First-principles data

ordered Hf$_{0.5}$Zr$_{0.5}$O$_{2}$ (Pc, monoclinic) / DD-r2SCANH / calculated band-gap energy 6.2 eV
NiZrF$_{6}$ (Fm-3m, cubic), +1.5% equibiaxial strain in (001), other strain components zero / DFT-r2SCAN / calculated band-gap energy 3.3 eV
SrAuO2 (C2/m) / DFT-HSE06 / calculated band-gap energy 2.9 eV
In$_{5}$Al$_{2}$As$_{4}$P$_{3}$ (R3m, rhombohedral), +2.25% [1-100]/[0001] shear strain / DFT-r2SCAN / calculated band-gap energy 0.8 eV
BaCaBi$_{2}$O$_{4}$I$_{2}$ (Amm2, orthorhombic) / DFT-HSE06 / calculated band-gap energy 3.8 eV
NiAuSn$_{2}$ (P-3m1, trigonal) / HSE12 / calculated band-gap energy 0.0 eV
CoNi3Pt2 (P3m1) / HSEsol / calculated band-gap energy 0.0 eV
Ga$_{7}$As$_{5}$Sb$_{2}$ (I-4m2, tetragonal), using the Al$_{7}$As$_{5}$Sb$_{2}$ cell parameters / DFT-r2SCAN / calculated band-gap energy 0.4 eV
In$_{3}$GaP$_{2}$As$_{2}$ (Amm2, orthorhombic), +2.25% [100]/[010] shear strain / evGW@r2SCAN / calculated band-gap energy 0.8 eV
HfPdCuIn (F-43m), +4.5% biaxial strain in the (110) plane / r2SCAN+D3(BJ)-ATM+SOC / calculated band-gap energy 0.0 eV
KCuS (Pnma) / B3PW91 / calculated band-gap energy 3.4 eV
ordered Mg$_{0.75}$Hg$_{0.25}$S (P-43m, cubic), uniaxial strain ∥ [001]: -2.25%, transverse dimensions constant / DFT-r2SCAN / calculated band-gap energy 2.4 eV
Ba$_{2}$ZrGeO$_{6}$ (Fm-3m, cubic) / DFT-HSE06 / calculated band-gap energy 5.6 eV
Si (C2/m), +1.5% biaxial strain in the (001) plane / DFT-HSE06 / calculated band-gap energy 0.7 eV; vs lab value: unstrained Si (phase not stated): band gap 1.12 eV (298 K, indirect, bulk)
GaAl$_{2}$PAs$_{2}$ (P3m1, trigonal) / DFT-HSE06 / calculated band-gap energy 1.9 eV
LaYCN$_{2}$O$_{2}$ (P3m1, trigonal), under 5 GPa / GW (G₀W₀@PBE) / calculated band-gap energy 5.1 eV